First-principles data

In experiments on Ba3GeO5 (tetragonal), the density is 5.79 g/cm³. With PBE, we obtain for Ba3GeO5 in No. 140 a density of 5.86 g/cm³, an energy above competing phases of 8 meV/atom and a cohesive energy of 5.26 eV/atom. Calculations on BaSr2Hf2O7 in No. 139 with PBE0 yield a calculated least direct gap of 6.13 eV, a density of 7.22 g/cm³ and an energy above competing phases of 12 meV/atom.